DFT results

tetragonal MgF$_2$(110) on cubic InSb(110) by r2SCAN+rVV10 with HSE06 band edges -> valence offset (film less substrate) -6.32 eV